With HSE06, we obtain for K2ZnCr4O14·2H2O (space group P-1) a calculated smallest direct gap of 4.16 eV and a calculated band gap in the presence of spin-orbit coupling of 4.12 eV.
With r2SCAN+rVV10, we obtain for zincblende indium bismuthide a ħω_p of 0.31 eV and an rms electron group velocity at EF of 3.19 ×10⁵ m/s.
Calculations on Rb2CoPd2S4 (space group Fmmm, no. 69) with r2SCAN+rVV10 yield a Rb 4p orbital occupancy per atom of 6.0, a DOS-weighted average of E − E_VBM over occupied Rb 4p states of -11.59 eV, a Co 3d orbital occupancy per atom of 7.7, a DOS-weighted average of E − E_VBM over occupied Co 3d states of -1.91 eV, a Pd 4d orbital occupancy per atom of 8.9 and a DOS-weighted average of E − E_VBM over occupied Pd 4d states of -3.21 eV.
Calculations on Sc6AuIn5 (space group Cmmm, no. 65) with r2SCAN yield a Sc–In nearest-neighbor distance of 3.04 Å and a Sc–Au nearest-neighbor distance of 3.05 Å.
Calculations on Y3Cu2In9 (space group Immm, no. 71) with r2SCAN yield a reflectivity at 450 nm of 61 %, a reflectivity at 550 nm of 60 %, a reflectivity at 633 nm of 62 % and a reflectivity at 650 nm of 63 %.
Calculations on Y6FeSi2S14 (space group P3, no. 143) with r2SCAN yield a V/N of 20.7 Å³/atom.
With r2SCAN, we obtain for TmCuAl (space group P-62m, no. 189) a Tm 5d orbital occupancy per atom of 2.2, a DOS-weighted average of E − EF over occupied Tm 5d states of -2.25 eV, a Cu 3d orbital occupancy per atom of 9.7, a DOS-weighted average of E − EF over occupied Cu 3d states of -3.56 eV, an Al 3p orbital occupancy per atom of 2.5 and a DOS-weighted average of E − EF over occupied Al 3p states of -2.67 eV.
Calculations on C6H4Cu2N4S2 (space group P2_1/c, no. 14) with r2SCAN+SOC yield a SOC-induced valence-band spin splitting of 0.00 meV, a spin-splitting coefficient αVB of 0.00 eV Å, a conduction-band spin splitting of 0.00 meV and a linear spin-splitting coefficient of the conduction band of 0.00 eV Å.
Calculations on Ba2RhZn3 (space group Fmmm) with r2SCAN yield a position of the reflectivity dip of 470 nm and a R_min at the reflectivity dip of 51 %.
Calculations on La3CoSb (space group Pnma, no. 62) with r2SCAN+rVV10 yield a largest local spin moment inside an integration sphere of 0.27 Bohr magnetons.
With r2SCAN+rVV10, we obtain for C16H16I2O14Zn2 (space group C2, no. 5) a VB1–VB2 splitting of 0.09 eV.
With r2SCAN+U, we obtain for MgZnV4O10 (space group Amm2) a V–O nearest-neighbor distance of 1.62 Å, a Zn–O nearest-neighbor distance of 2.01 Å and a Mg–O nearest-neighbor distance of 2.03 Å.
Calculations on C12H8Ag3N3O7 (space group P-1, no. 2) with r2SCAN+rVV10 yield a bandgap pressure coefficient αP of -61.6 meV/GPa, a calculated derivative of the band gap with respect to ln V of 1.14 eV, a calculated dE_g^dir/d ln V of 0.88 eV and a bulk modulus under hydrostatic loading of 18.4 GPa.
With r2SCAN+U, we obtain for Fe2(CO3)3 (space group R3, no. 146) an energy separation to the next valence band of the same spin of 0.00 eV.
Calculations on ZrRhPdZn (space group F-43m) with r2SCAN yield a Zr 4d orbital occupancy per atom of 3.0, a DOS-weighted average of E − EF over occupied Zr 4d states of -3.09 eV, a Rh 4d orbital occupancy per atom of 8.5, a DOS-weighted average of E − EF over occupied Rh 4d states of -2.78 eV, a Pd 4d orbital occupancy per atom of 9.3 and a DOS-weighted average of E − EF over occupied Pd 4d states of -3.93 eV.
Calculations on Mn2Rh5GeB2 (space group P4/mbm, no. 127) with r2SCAN yield a Mn 3d orbital occupancy per atom of 5.4, a DOS-weighted average of E − EF over occupied Mn 3d states of -3.24 eV, a Rh 4d orbital occupancy per atom of 8.3, a DOS-weighted average of E − EF over occupied Rh 4d states of -3.34 eV, a Ge 4s orbital occupancy per atom of 1.3 and a DOS-weighted average of E − EF over occupied Ge 4s states of -10.21 eV.
With r2SCAN, we obtain for ZnNbF6 (space group C2/m, no. 12) a formation energy of -2.99 eV/atom.
With r2SCAN, we obtain for Nb2Cr3Ir (space group P63/mmc) a magnetization M of 0.00 μB/atom.
With r2SCAN, we obtain for CeYS3 (space group Pnma, no. 62) an effective density of states at the valence band edge at 300 K of 2.8e+20 cm^-3, an energy separation to the next valence band of the same spin of 0.00 eV and an energy spacing ΔE between the α- and β-spin valence-band tops of 1.09 eV.
With r2SCAN, we obtain for LaRhAs (space group I41md) a position of the reflectivity dip of 740 nm and a R_min at the reflectivity dip of 48 %.
Calculations on palladium diselenide (space group Cmce, no. 64) with r2SCAN+rVV10 yield a spectral extent of optical hyperbolicity of 0.00 eV and an average interband dielectric loss factor ε″ over the 800–2500 nm band of 30.
With r2SCAN+rVV10, we obtain for C16H20N2O (space group C2) an electron effective mass for density of states calculations of 4.5 m_e, an effective density of states in the conduction band at 300 K of 2.4e+20 cm^-3, an energy separation between the two lowest conduction bands of 0.03 eV, a hole effective mass of 40 m_e, a hole density-of-states effective mass of 14 m_e and an effective density of states at the valence band edge at 300 K of 1.3e+21 cm^-3.
Calculations on La4AgGa (space group P4/mcc) with r2SCAN yield a reflectivity at 450 nm of 68 %, a reflectivity at 550 nm of 70 %, a reflectivity at 633 nm of 69 % and a reflectivity at 650 nm of 69 %.
With r2SCAN, we obtain for CaPd9Sn2 (space group P4/mmm, no. 123) a resistivity × MFP, worst axis of 23.4 ×10⁻¹⁶ Ω m².
With r2SCAN+U shifted to the HSE06 gap, we obtain for Fe2BP3O12 (space group P6_3/m, no. 176) a RI (long-wavelength limit) of 1.74, an electronic contribution to the dielectric constant of 3.03, a n(589 nm) of 1.78, a birefringence Δn at long wavelengths of 0.012, a refractive-index anisotropy at 589 nm of 0.015 and an Abbe number of 25.
With r2SCAN, we obtain for LaCoNiP2 (space group I-4m2, no. 119) a magnetization M of 0.34 μB/atom.
With r2SCAN, we obtain for SrCaPdPt (space group Amm2, no. 38) an elastic constant C11 of 83.8 GPa, an elastic constant C12 of 37.3 GPa, an elastic constant C13 of 48.4 GPa, an elastic constant C22 of 72.0 GPa, an elastic constant C23 of 34.3 GPa and an elastic constant C33 of 87.2 GPa.
With r2SCAN+rVV10, we obtain for La6AgTe8 (space group R-3, no. 148) a resistivity × MFP, worst axis of 65.5 ×10⁻¹⁶ Ω m² and a degree of spin polarization of the current of 3 %.
With r2SCAN, we obtain for YPdZnGe2 (space group I-4m2, no. 119) a perceptual lightness L* of 75, a CIELAB red-green coordinate a* of 5, a CIELAB yellow-blue coordinate b* of -1 and a C* value in CIELAB color space of 5.
Calculations on molybdenum diphosphide (space group C2/m, no. 12) with r2SCAN yield a ħω_p of 2.65 eV, an rms electron group velocity at EF of 4.24 ×10⁵ m/s, a ρ·λ of 31.6 ×10⁻¹⁶ Ω m², a smallest intraband plasma frequency of 1.85 eV, a highest plasma frequency ωp in any direction of 3.71 eV and a figure of merit ρλ along the optimal transport axis of 17.5 ×10⁻¹⁶ Ω m².
Calculations on NaH3F4 (space group R-3c, no. 167) with r2SCAN yield a VB1–VB2 splitting of 0.16 eV.
With r2SCAN+U, we obtain for CrVWO6 (space group P-31c, no. 163) a V/N of 10.5 Å³/atom.